r²SCAN gives Lu3ScB8 (space group P6/mmm) (+1% biaxial strain in the (11-20) plane) a unit cell dimension c of 3.687 Å, a ρ of 8.220 g cm⁻³, a nearest-neighbor distance averaged over all atoms of 2.099 Å, a min. B–1NN distance of 1.830 Å, a d_max from B to its first coordination shell of 1.901 Å and an ε⊥ (normal to the (11-20) plane) of -0.231 %.
r²SCAN gives Hf6PtAl2 (space group P-62m) a frequency of the lowest Γ-point optical mode (negative values denote imaginary frequencies) of 85.84 cm⁻¹.
PBEsol predicts that Na2HfTeO6 (space group R-3) has a hole effective mass (harmonic mean over directions) of 3.038 mₑ, a GH of 77.35 GPa, a Young's modulus (Voigt–Reuss–Hill average) of 195.9 GPa, an elastic tensor component C11 of 266.7 GPa and an elastic tensor component C12 of 75.34 GPa.
PET-MAD-S 1.6 (machine-learned potential) predicts that TaTiN2 (space group Pmn2_1) has a frequency of the lowest Γ-point optical mode (negative values denote imaginary frequencies) of -50.07 cm⁻¹.
PET-OMat-S (machine-learned potential) predicts that Ca2MgNi2 (space group Immm) (remark: without LO-TO splitting) has a top zone-centre optical mode of 255 cm⁻¹.
vdW-DF2 predicts that RhPt2Zn (space group C2/m) has a mean density of states in a window of roughly ±0.4 eV centred on EF of 0.934 states/eV per atom.
HSE06 gives Cd2Mg2STeSe2 (space group Amm2) a calculated band-gap energy of 1.98 eV.
PBEsol predicts that CsCdGaCl6 (space group P312) has a static dielectric constant of 7.1.
vdW-DF-cx predicts that Y2Ru2Zn (space group Immm) (remark: doubtful: it includes the strain energy of another functional's geometry) has an enthalpy of formation of -0.31 eV atom⁻¹.
EAM (force field) gives L12 TiAl3 a volume of 16.6 A^3/atom.
r²SCAN predicts that CuAl5 (space group P-3m1) (on the lattice of AgAl5) has an electron-phonon resistivity at 300 K of 7.5 μΩ·cm.
r²SCAN gives La2Ir2Zn (space group Immm) a mean density of states in a window of roughly ±0.2 eV centred on EF of 0.629 states/eV per atom, a ħω_p (directional average) of 4.315 eV and a direction-averaged resistivity scaling figure of merit (ρ0λ) of 13.93 10⁻¹⁶ Ω m².